Calculated properties

DFT (PBEsol) run on tetragonal CaMgPt₂Al (I4̄m2), (100) surface, 6.1 Å film finished: E_surf = 1.16 J m-2
DFT (PBEsol) run on cubic MnIr₃ (Pm3̄m), (111) surface, 4.4 Å film finished: E_surf = 2.65 J m-2
WC run on rhombohedral KBiSSe (R3m), (112̄0) surface, 6.2 Å film (remark: doubtful: it includes the strain energy of another functional's geometry) finished: E_surf = 0.59 J m-2
DFT (LDA) run on Pb2SeTe (P4/nmm), (001) surface, 12.6 Å film (remark: doubtful: it includes the strain energy of another functional's geometry) finished: E_surf = 0.31 J m-2
r2SCAN+SOC run on monoclinic BaScAuSe₃ (P2₁/m), (010) surface, 8.1 Å film (remark: doubtful: it includes the strain energy of another functional's geometry) finished: E_surf = 0.47 J m-2
hybrid DFT (HSE06) run on rhombohedral CoAuSn₄ (R3̄m), (101̄0) surface, 7.7 Å film (remark: doubtful: it includes the strain energy of another functional's geometry) finished: E_surf = 0.72 J m-2
r2SCAN+rVV10 run on tetragonal Ti₈In (I4/mmm), (001) surface, 5.9 Å film finished: E_surf = 2.01 J m-2
r2SCAN+SOC run on tetragonal Pt₃Ag₂ (I4/mmm), (001) surface, 10.1 Å film (remark: doubtful: it includes the strain energy of another functional's geometry) finished: E_surf = 1.09 J m-2
DFT (PBEsol) run on Zr2Pt3Si4 (Cmce), (110) surface, 5.1 Å film finished: E_surf = 1.69 J m-2
DFT (r2SCAN) run on orthorhombic Hf₂ZrCN₂ (Immm), (001) surface, 9.7 Å film finished: E_surf = 2.89 J m-2
PET-OMAD-S (machine-learned potential) run on BaLa3 (P4/mmm), (110) surface, 13.1 Å film finished: E_surf = 0.38 J m-2
PET-OMat-S (machine-learned potential) run on trigonal Hf₂ZrSiC₄ (P3m1), (112̄0) surface, 5.2 Å film finished: E_surf = 1.62 J m-2